DFT-r2SCAN gives Sn₂Ni₅Y in No. 71 a number of electrons in occupied 5p states per Sn atom of 3.0 and a tin 5p band centre (filled states only, Fermi level at zero) of -3.49 eV.
DFT-r2SCAN predicts that GaIrCa in No. 74 has a number of electrons in occupied 5d states per Ir atom of 8.3, an iridium 5d band centre (filled states only, Fermi level at zero) of -2.41 eV, a number of electrons in occupied 4s states per Ga atom of 1.2, a gallium 4s band centre (filled states only, Fermi level at zero) of -7.02 eV, a number of electrons in occupied 4p states per Ga atom of 2.6 and a gallium 4p band centre (filled states only, Fermi level at zero) of -3.24 eV.
DFT-r2SCAN predicts that PtNiFe₇Ta₃ in No. 156 has a number of electrons in occupied 5d states per Ta atom of 4.1, a tantalum 5d band centre (filled states only, Fermi level at zero) of -2.67 eV, a number of electrons in occupied 3d states per Fe atom of 6.8, an iron 3d band centre (filled states only, Fermi level at zero) of -2.64 eV, a number of electrons in occupied 3d states per Ni atom of 8.8 and a nickel 3d band centre (filled states only, Fermi level at zero) of -2.47 eV.
DFT-r2SCAN gives Al₂Zn₂Ca in No. 129 a number of electrons in occupied 3d states per Zn atom of 9.9, a zinc 3d band centre (filled states only, Fermi level at zero) of -7.57 eV, a number of electrons in occupied 3p states per Al atom of 3.1 and an aluminum 3p band centre (filled states only, Fermi level at zero) of -2.63 eV.
DFT-r2SCAN predicts that PtCo₅ in No. 123 has a number of electrons in occupied 3d states per Co atom of 7.7, a cobalt 3d band centre (filled states only, Fermi level at zero) of -2.95 eV, a number of electrons in occupied 5d states per Pt atom of 9.0 and a platinum 5d band centre (filled states only, Fermi level at zero) of -4.02 eV.
DFT-r2SCAN predicts that ordered Zr₁.₅Ti₀.₅Sn in No. 72 has a number of electrons in occupied 4d states per Zr atom of 3.1, a zirconium 4d band centre (filled states only, Fermi level at zero) of -1.55 eV, a number of electrons in occupied 3d states per Ti atom of 2.9, a titanium 3d band centre (filled states only, Fermi level at zero) of -1.24 eV, a number of electrons in occupied 5s states per Sn atom of 1.3 and a tin 5s band centre (filled states only, Fermi level at zero) of -7.88 eV.
DFT-r2SCAN gives PtPd₅Ca₆ in No. 65 a number of electrons in occupied 4d states per Pd atom of 9.7, a palladium 4d band centre (filled states only, Fermi level at zero) of -2.63 eV, a number of electrons in occupied 5d states per Pt atom of 9.5 and a platinum 5d band centre (filled states only, Fermi level at zero) of -2.76 eV.
DFT-r2SCAN gives Zr₈La₆F₄₇ in No. 5 a number of electrons in occupied 5d states per La atom of 0.9, a lanthanum 5d band centre (filled states only, Fermi level at zero) of -8.60 eV, a number of electrons in occupied 4f states per La atom of 0.2, a lanthanum 4f band centre (filled states only, Fermi level at zero) of -7.68 eV, a number of electrons in occupied 4d states per Zr atom of 1.6 and a zirconium 4d band centre (filled states only, Fermi level at zero) of -8.32 eV.
r2SCAN+U predicts that CoCu₃Cs₂F₁₀ in No. 2 has a number of electrons in occupied 2p states per F atom of 5.7 and a barycentre of the filled part of the F 2p band referenced to the valence band edge E_v of -3.74 eV.
DFT-r2SCAN gives CuCoGe in No. 129 a number of electrons in occupied 3d states per Co atom of 8.0, a cobalt 3d band centre (filled states only, Fermi level at zero) of -1.54 eV, a number of electrons in occupied 3d states per Cu atom of 9.7, a copper 3d band centre (filled states only, Fermi level at zero) of -3.03 eV, a number of electrons in occupied 4s states per Ge atom of 1.5 and a germanium 4s band centre (filled states only, Fermi level at zero) of -9.08 eV.
r2SCAN+rVV10 gives C₆H₁₂N₂O₈S₃Zn in No. 4 a number of electrons in occupied 2p states per C atom of 2.3, a barycentre of the filled part of the C 2p band referenced to the valence band edge E_v of -5.75 eV, a number of electrons in occupied 2p states per O atom of 4.9, a barycentre of the filled part of the O 2p band referenced to the valence band edge E_v of -4.31 eV, a number of electrons in occupied 3p states per S atom of 3.8 and a barycentre of the filled part of the S 3p band referenced to the valence band edge E_v of -3.54 eV.
DFT-r2SCAN gives Lu3NiGa5 in P-62m a number of electrons in occupied 4s states per Ga atom of 1.0, a gallium 4s band centre (filled states only, Fermi level at zero) of -7.10 eV, a number of electrons in occupied 4p states per Ga atom of 2.3 and a gallium 4p band centre (filled states only, Fermi level at zero) of -3.27 eV.
r2SCAN+U gives PbCo₂(HPO₄)(PO₄)(OH)·H₂O in No. 11 a number of electrons in occupied 6s states per Pb atom of 1.9, a barycentre of the filled part of the Pb 6s band referenced to the valence band edge E_v of -5.59 eV, a number of electrons in occupied 6p states per Pb atom of 0.8, a barycentre of the filled part of the Pb 6p band referenced to the valence band edge E_v of -4.22 eV, a number of electrons in occupied 3d states per Co atom of 7.2 and a barycentre of the filled part of the Co 3d band referenced to the valence band edge E_v of -2.28 eV.
DFT-r2SCAN predicts that Ga₆Zn₁₂Au in No. 148 has a number of electrons in occupied 5d states per Au atom of 9.8, a gold 5d band centre (filled states only, Fermi level at zero) of -4.80 eV, a number of electrons in occupied 3d states per Zn atom of 10, a zinc 3d band centre (filled states only, Fermi level at zero) of -7.75 eV, a number of electrons in occupied 4s states per Ga atom of 1.5 and a gallium 4s band centre (filled states only, Fermi level at zero) of -6.62 eV.
DFT-r2SCAN gives Ti6CuZn in P4/mmm a number of electrons in occupied 3d states per Ti atom of 3.0, a titanium 3d band centre (filled states only, Fermi level at zero) of -1.13 eV, a number of electrons in occupied 3d states per Cu atom of 9.6, a copper 3d band centre (filled states only, Fermi level at zero) of -3.19 eV, a number of electrons in occupied 3d states per Zn atom of 9.9 and a zinc 3d band centre (filled states only, Fermi level at zero) of -6.90 eV.
DFT-r2SCAN predicts that SnCu₅ in No. 5 has a number of electrons in occupied 3d states per Cu atom of 9.8, a copper 3d band centre (filled states only, Fermi level at zero) of -3.24 eV, a number of electrons in occupied 5s states per Sn atom of 1.5, a tin 5s band centre (filled states only, Fermi level at zero) of -8.56 eV, a number of electrons in occupied 5p states per Sn atom of 3.4 and a tin 5p band centre (filled states only, Fermi level at zero) of -4.38 eV.
DFT-r2SCAN predicts that Ca2Au3Ga5 in Cmc21 has a number of electrons in occupied 5d states per Au atom of 9.6, a gold 5d band centre (filled states only, Fermi level at zero) of -5.25 eV, a number of electrons in occupied 4s states per Ga atom of 1.3, a gallium 4s band centre (filled states only, Fermi level at zero) of -6.25 eV, a number of electrons in occupied 4p states per Ga atom of 2.4 and a gallium 4p band centre (filled states only, Fermi level at zero) of -3.19 eV.
r2SCAN+rVV10 gives Ti₄GeTe₈ in No. 160 a number of electrons in occupied 3d states per Ti atom of 2.8, a titanium 3d band centre (filled states only, Fermi level at zero) of -1.83 eV, a number of electrons in occupied 4s states per Ge atom of 1.6, a germanium 4s band centre (filled states only, Fermi level at zero) of -9.11 eV, a number of electrons in occupied 4p states per Ge atom of 2.4 and a number of electrons in occupied 5s states per Te atom of 1.8.
r2SCAN+rVV10 predicts that Sn₃Pb₂CaSe₆ in No. 12 has a number of electrons in occupied 6s states per Pb atom of 1.9, a barycentre of the filled part of the Pb 6s band referenced to the valence band edge E_v of -7.86 eV, a number of electrons in occupied 6p states per Pb atom of 1.7, a number of electrons in occupied 5s states per Sn atom of 1.9, a barycentre of the filled part of the Sn 5s band referenced to the valence band edge E_v of -5.89 eV and a number of electrons in occupied 5p states per Sn atom of 1.7.
r2SCAN+U gives BaAg4Cu3F12 in Im-3 a number of electrons in occupied 4d states per Ag atom of 9.9, a barycentre of the filled part of the Ag 4d band referenced to the valence band edge E_v of -1.33 eV, a number of electrons in occupied 5p states per Ba atom of 6.0, a barycentre of the filled part of the Ba 5p band referenced to the valence band edge E_v of -12.85 eV, a number of electrons in occupied 3d states per Cu atom of 9.1 and a barycentre of the filled part of the Cu 3d band referenced to the valence band edge E_v of -4.49 eV.
r2SCAN+rVV10 predicts that SnZrSeS₃ in No. 31 has a number of electrons in occupied 4d states per Zr atom of 2.5, a number of electrons in occupied 5s states per Sn atom of 1.2, a barycentre of the filled part of the Sn 5s band referenced to the valence band edge E_v of -7.84 eV, a number of electrons in occupied 5p states per Sn atom of 2.0, a number of electrons in occupied 4p states per Se atom of 4.4 and a barycentre of the filled part of the Se 4p band referenced to the valence band edge E_v of -1.94 eV.
DFT-r2SCAN predicts that Ga₂RhMg₃ in No. 71 has a number of electrons in occupied 4d states per Rh atom of 8.7, a rhodium 4d band centre (filled states only, Fermi level at zero) of -2.58 eV, a number of electrons in occupied 4s states per Ga atom of 1.5, a gallium 4s band centre (filled states only, Fermi level at zero) of -6.56 eV, a number of electrons in occupied 4p states per Ga atom of 3.0 and a gallium 4p band centre (filled states only, Fermi level at zero) of -2.80 eV.
DFT-r2SCAN predicts that ZnCo₅Sc₆ in No. 71 has a number of electrons in occupied 3d states per Sc atom of 2.0, a scandium 3d band centre (filled states only, Fermi level at zero) of -1.73 eV, a number of electrons in occupied 3d states per Co atom of 7.9, a cobalt 3d band centre (filled states only, Fermi level at zero) of -1.86 eV, a number of electrons in occupied 3d states per Zn atom of 9.9 and a zinc 3d band centre (filled states only, Fermi level at zero) of -7.34 eV.
DFT-r2SCAN predicts that GaAu₂LaSi in No. 129 has a number of electrons in occupied 5d states per La atom of 2.2, a lanthanum 5d band centre (filled states only, Fermi level at zero) of -2.66 eV, a number of electrons in occupied 4f states per La atom of 0.2, a lanthanum 4f band centre (filled states only, Fermi level at zero) of -2.06 eV, a number of electrons in occupied 5d states per Au atom of 9.5 and a gold 5d band centre (filled states only, Fermi level at zero) of -5.46 eV.
DFT-r2SCAN gives Rb₃BaBiP₄O₁₄ in No. 4 a number of electrons in occupied 4p states per Rb atom of 6.0, a barycentre of the filled part of the Rb 4p band referenced to the valence band edge E_v of -8.55 eV, a number of electrons in occupied 5p states per Ba atom of 5.9, a barycentre of the filled part of the Ba 5p band referenced to the valence band edge E_v of -10.07 eV, a number of electrons in occupied 6s states per Bi atom of 1.8 and a barycentre of the filled part of the Bi 6s band referenced to the valence band edge E_v of -7.76 eV.
r2SCAN+rVV10 predicts that GaInSr₂N in No. 11 has a number of electrons in occupied 5s states per In atom of 1.4, an indium 5s band centre (filled states only, Fermi level at zero) of -4.95 eV, a number of electrons in occupied 5p states per In atom of 2.6, an indium 5p band centre (filled states only, Fermi level at zero) of -1.33 eV, a number of electrons in occupied 4s states per Ga atom of 1.1 and a gallium 4s band centre (filled states only, Fermi level at zero) of -6.48 eV.
DFT-r2SCAN predicts that Ru₄BaGe₄ in No. 87 has a number of electrons in occupied 4p states per Ge atom of 2.8 and a germanium 4p band centre (filled states only, Fermi level at zero) of -3.70 eV.
DFT-r2SCAN gives Sc2Mg2AuHgZn2 in P-4m2 a number of electrons in occupied 3d states per Zn atom of 10 and a zinc 3d band centre (filled states only, Fermi level at zero) of -7.48 eV.
r2SCAN+rVV10 gives ZrGdSb in No. 139 a number of electrons in occupied 5d states per Gd atom of 2.3, a gadolinium 5d band centre (filled states only, Fermi level at zero) of -2.15 eV, a number of electrons in occupied 4f states per Gd atom of 7.0, a gadolinium 4f band centre (filled states only, Fermi level at zero) of -5.68 eV, a number of electrons in occupied 4d states per Zr atom of 3.2 and a zirconium 4d band centre (filled states only, Fermi level at zero) of -1.50 eV.
DFT-r2SCAN gives RhNiAs in No. 62 a number of electrons in occupied 4p states per As atom of 3.6 and an arsenic 4p band centre (filled states only, Fermi level at zero) of -5.62 eV.
DFT-r2SCAN predicts that MnHf₆P₂ in No. 189 has a number of electrons in occupied 5d states per Hf atom of 3.1, a hafnium 5d band centre (filled states only, Fermi level at zero) of -2.13 eV, a number of electrons in occupied 3d states per Mn atom of 5.8, a manganese 3d band centre (filled states only, Fermi level at zero) of -2.35 eV, a number of electrons in occupied 3p states per P atom of 3.8 and a phosphorus 3p band centre (filled states only, Fermi level at zero) of -4.24 eV.
r2SCAN+rVV10 gives RaN in No. 12 a number of electrons in occupied 2p states per N atom of 4.2 and a barycentre of the filled part of the N 2p band referenced to the valence band edge E_v of -2.44 eV.